Simulation summary

At the HSE06 hybrid DFT level, interstitial H near the a-La2O3/a-SiO2 interface (site in a-La2O3 at 1.8 Å from interface no. 2, bound to 1 O in the +1 state and to 3 La in the -1 state) (remark: one site in one model; a metastable level; includes a wider rearrangement of the stack; the H stays a proton, with its electrons on the stack's own atoms; not converged with the cell's size; this method missed its lab check) shows an Et − Ev (+1/0), a-La2O3 of 4.08 eV, a thermodynamic transition level (+1/0), energy below the conduction band minimum of amorphous La2O3 of 0.65 eV, an Et − Ev (+1/0), a-SiO2 of 6.21 eV and a thermodynamic transition level (+1/0), energy below the conduction band minimum of amorphous SiO2 of 1.26 eV.